{"formula": "HfPtSSe3", "sg": "P3m1", "xc": "rVV10", "modulus of rigidity (Hill average) [GPa]": 24.09, "E_VRH [GPa]": 60.25, "c11 [GPa]": 129.1, "c12 [GPa]": 34.31, "c13 [GPa]": 17.53}
{"formula": "Br6Ca2Pb", "sg": "C2/m", "case": "-1.2% biaxial strain in the (001) plane", "xc": "GW (G0W0@PBE)", "computed energy band gap [eV]": 5.01}
{"formula": "Cl3Cu2HgI", "sg": "P1", "xc": "PET-OMAD-S (machine-learned potential)", "modulus of rigidity (Hill average) [GPa]": 7.08, "E_VRH [GPa]": 19.09, "frequency of the highest optical mode at Γ in the computed cell [cm-1]": 249.8, "Poisson's ratio (Voigt–Reuss–Hill average)": 0.349, "polycrystalline longitudinal elastic wave velocity vl [km/s]": 2.425, "transverse sound velocity vt of the polycrystalline aggregate [km/s]": 1.167}
{"formula": "LaLi2Se4Y", "sg": "P2/m", "xc": "PBEsol", "transverse sound velocity vt of the polycrystalline aggregate [km/s]": 2.206, "Debye temperature derived from elastic moduli [K]": 254.7}